Calculated properties

| compound | space group | method | random phase approximation (RPA) bulk modulus B [GPa] | expt. |
|---|---|---|---|---|
| ordered MgSe$_{0.8}$S$_{0.2}$ | I$\bar{4}$, no. 82 | the RPA on the bulk modulus (on r²SCAN's orbitals) | 52.4 | - |
| rock salt ScSb | Fm$\bar{3}$m, no. 225 | the RPA on the bulk modulus (on r²SCAN's orbitals) | 73.3 | bulk modulus 58 GPa |
| zinc-blende GaSb | F-43m | the RPA on the bulk modulus (on r²SCAN's orbitals) | 57.3 | bulk modulus 57 GPa (zincblende) |
| TiWN$_{2}$ | P4/mmm, no. 123 | the RPA on the bulk modulus (on r²SCAN's orbitals) | 333 | - |
| Ra$_{3}$CaN$_{2}$F$_{2}$ | Cm, no. 8 | the RPA on the bulk modulus (on r²SCAN's orbitals) | 49.8 | - |
| CdInSbTe | R3m, no. 160 | the RPA on the bulk modulus (on r²SCAN's orbitals) | 50.5 | - |
| CuZn$_{2}$GaTe$_{4}$ | I$\bar{4}$2m, no. 121 | the RPA on the bulk modulus (on r²SCAN's orbitals) | 54.1 | - |
| ZrTiAs | I4/mmm, no. 139 | the RPA on the bulk modulus (on r²SCAN's orbitals) | 144 | - |
| ZrAl$_{2}$Ge | I$\bar{4}$m2, no. 119 | the RPA on the bulk modulus (on r²SCAN's orbitals) | 107.4 | - |
| YCu$_{2}$Ge$_{2}$ | I4/mmm, no. 139 | the RPA on the bulk modulus (on r²SCAN's orbitals) | 113.6 | - |
| FeB-type TiSi | Pnma, no. 62 | the RPA on the bulk modulus (on r²SCAN's orbitals) | 146.9 | - |
| Y$_{5}$ZrN$_{6}$ | C2/m, no. 12 | the RPA on the bulk modulus (on r²SCAN's orbitals) | 184.5 | - |